First-principles data

a-InGaZnO4 model prepared by cooling at 3 K/ps, O atom (neighbours Zn at 1.89 Å (which has 5 O), Zn at 1.94 Å (4 O), Zn at 1.99 Å (5 O), Zn at 2.10 Å (5 O)), pristine, quenched model 5, 1 eV broadening, energies calibrated against the measured ZnO peak by r²SCAN with a full core hole (remark: such values missed their lab check; a learned potential made the glass) => leading-edge position of the O K-edge XAS at σ_abs = 0.25 Mb 532.25 eV, center of gravity of the O K-edge absorption from 528 to 548 eV 538.81 eV, O K-edge NEXAFS peak position (1st of 2) 534.9 eV, O K-edge XAS peak position (peak 2 of 2) 541.2 eV